Task: estimate the DD-PBE0 on HSE06 geometries result for Si substituting for Al in theta-Al2O3 (charge 0, spin 1/2, on the Al site with 4 O at a mean 1.77 Å, about C1 symmetry, nucleus: Al with 6 O at 1.82 to 2.01 Å, 3.28 Å from the atom with the most spin) (remark: this charge is never the stable one; the isotropic part lacks core polarization).
Answer: isotropic ²⁷Al HFCC 78.2 MHz and b(²⁷Al) = (A∥ − A_iso)/2 3.75 MHz

Q: What does r2SCAN on HSE06 geometries give for Mo on Al's site in wurtzite AlN (space group P63mc) (charge +2, spin 1/2, about Cs symmetry, nucleus: Al with 4 N at 1.85 to 1.95 Å, 3.17 Å from the atom with the most spin, mean of 2 alike) (remark: the isotropic part lacks core polarization)?
A: The isotropic ²⁷Al HFCC is 18.2 MHz and the b(²⁷Al) = (A∥ − A_iso)/2 is 1.63 MHz.